Simulation summary

crystal	space group	method	result
Ir₃In₂S₂	R3̄m	r2SCAN meta-GGA	states at the Fermi level 0.55 per eV per atom
LaPdIn	P6̄2m	r2SCAN meta-GGA	absorption of a small sphere in water (400 to 700 nm) 18 μm²/μm³; absorption of a small sphere in water (700 to 1350 nm) 6.1 μm²/μm³
Hg(NH₂)Cl	Pmma	r2SCAN+rVV10	elastic constant (C11) 77.8 GPa; elastic constant (C12) 26.3 GPa; elastic constant (C13) 24.1 GPa; elastic constant (C22) 47.2 GPa; elastic constant (C23) 35.9 GPa; elastic constant (C33) 45.0 GPa
PbCdGeO5	C2/c	r2SCAN shifted to the HSE06 gap	refractive index at long wavelengths 2.04; electronic permittivity 4.17; refractive index at 589 nm 2.13; birefringence at long wavelengths 0.033; birefringence at 589 nm 0.029; onset of direct absorption at 1 per μm 2.66 eV